Simulation summary

Calculations on an O atom (bonded to 1 Ga and 3 Zn; 2.23 Å from the defect) at an O vacancy (charge +2; the missing O was bonded to 1 In and 3 Zn; nearest metals Zn at 1.9 Å, Zn at 2.1 Å, In at 2.5 Å, Zn at 2.6 Å and Zn at 3.1 Å) in amorphous indium gallium zinc oxide with an atomic ratio of In:Ga:Zn = 2:1:3 with LAK on r²SCAN geometries (remark: such values missed their lab check; a learned potential made the glass) yield a ¹⁷O quadrupolar coupling constant C_Q of -2.36 MHz.
Calculations on an O atom (bonded to 1 Ga and 2 Zn; 2.69 Å from the defect) at an O vacancy holding two H (charge 0; as two H on metals; the missing O was bonded to 1 In, 1 Ga and 1 Zn; nearest metals Zn at 1.8 Å, Ga at 2.1 Å, In at 2.6 Å, Ga at 3.1 Å and Ga at 3.2 Å) in amorphous indium gallium zinc oxide with an atomic ratio of In:Ga:Zn = 1:2:1 with LAK on r²SCAN geometries (remark: such values missed their lab check; a learned potential made the glass) yield a ¹⁷O quadrupolar coupling constant C_Q of 5.47 MHz.